DFT results

| Formula | Symmetry | Case | Functional | Remark | Result |
|---|---|---|---|---|---|
| rhombohedral ScIn₃S₆ | R3 | - | DFT-PBEsol | - | single-crystal elastic constant C13 58.36 GPa; single-crystal elastic constant C33 113.3 GPa; single-crystal elastic constant C44 24.23 GPa; VRH Poisson's ratio 0.353; longitudinal acoustic velocity (polycrystalline average) 5.143 km s⁻¹; shear sound speed (polycrystalline) 2.449 km s⁻¹ |
| rhombohedral Ge₅SSe₃Te | R3m | - | DFT-PBEsol | doubtful: it relaxed to a cell whose proportions differ from the given one's by over 8% | E_form -0.21 eV/atom |
| rhombohedral SrCdSn₂O₆ | R3 | - | MACE-MPA-0 (machine-learned potential) | - | E_form -1.94 eV/atom |
| trigonal B₂AsP | P3m1 | 1/1 superlattice | DFT-PBEsol | - | maximum zone-centre vibrational frequency of the computational cell 761.3 cm-1 |
| orthorhombic Cu₂CdSiS₂Se₂ | Fmm2 | at p = 0.5 GPa | mBEEF | - | cell volume per atom 20.8 Å^3/atom |
| tetragonal WNb₂Al | P4/mmm | - | WC | - | E_form -0.11 eV/atom |
| SiBiS3 | P-31m | - | DFT (LDA) | without LO-TO splitting | ω_max(Γ) 583 cm-1 |
| tetragonal La₃LuAg₄O₄ | I4mm | - | SevenNet-l3i5 (machine-learned potential) | without LO-TO splitting | ω_max(Γ) 536 cm-1 |
| Li2AcAlTe3S | Cm | - | MACE-MPA-0 (machine-learned potential) | - | Debye temperature from elastic wave velocities 195.4 K |
| 1T-VSe2 | P-3m1 | +1.6% biaxial strain in the (0001) plane, other dimensions held | DFT (LDA) | - | lowest zone-center optical phonon frequency (negative if imaginary) 150.4 cm-1 |
| Ba4TlIn3Sb4 | Cm | - | DFT-PBEsol | - | Tl–neighbour distance averaged over the 3 closest atoms 3.061 Å; In–neighbour distance averaged over the 3 closest atoms 3.007 Å |
| tetragonal Ni₂Al | I4/mmm | - | DFT-r2SCAN | without LO-TO splitting | ω_max(Γ) 336 cm-1 |